Calculated properties

OsBeGe (I4mm); N12; average electron effective mass 0.51 m₀
CuHg2SbS4 (I-42m); DFT (PBEsol); average electron effective mass 0.45 m₀
SrBaPCl (R3m); DFT (PBEsol); average electron effective mass 0.46 m₀
Ga2S5 (C2/m); MGGAC; average electron effective mass 0.40 m₀
Al2CO (P-4m2); mBJ; average electron effective mass 0.33 m₀
Al3Ir3Ti2HfMg3 (Imm2); r2SCAN meta-GGA (remark: doubtful); average electron effective mass 0.90 m₀
CdNaTlO2 (C2/m); MVS; average electron effective mass 0.32 m₀
BiAsOS2 (Ima2); rev-vdW-DF2; average electron effective mass 0.31 m₀
Al5P4Sb (Imm2); DFT (PBEsol); average electron effective mass 0.32 m₀
HfSn4S4Se6 (P3m1); r2SCAN+D3(BJ); average electron effective mass 0.45 m₀
Au3Rb2KCs3Cl3 (Cm); SCAN+rVV10; average electron effective mass 0.45 m₀
YIn3Sb2Te6 (Cm); r2SCAN meta-GGA; average electron effective mass 0.22 m₀
CdCa2O3 (Immm); vdW-DF-cx; average electron effective mass 0.33 m₀
MgCd4Se5 (I-4m2); TASK; average electron effective mass 0.18 m₀
TaLaCa2O6 (R-3); r2SCAN+D3(BJ)-ATM; average electron effective mass 0.78 m₀
SnTi2HfC4 (P3m1); TASK (remark: doubtful); average electron effective mass 0.90 m₀
BiZnSrNa (F-43m); mBJ; average electron effective mass 0.23 m₀
In2YKI3Cl3 (P1); DFT (PBEsol) (remark: doubtful: two programs disagree under PBEsol); average electron effective mass 0.71 m₀
GaAlZn2P2O2 (Pc); AK13; average electron effective mass 0.29 m₀
Ga4PAs2Sb (I-42m); r2SCAN meta-GGA; average electron effective mass 0.06 m₀
SnZnAu2S4 (I-42m); N12-SX; average electron effective mass 0.08 m₀
K2CdPbO4 (I-42m); TASK; average electron effective mass 0.65 m₀
InBi2Te3SeCl (Cm); MS-PBEl; average electron effective mass 0.23 m₀
TiBaF6 (Fm-3m); r2SCAN meta-GGA (remark: doubtful); average electron effective mass 5.57 m₀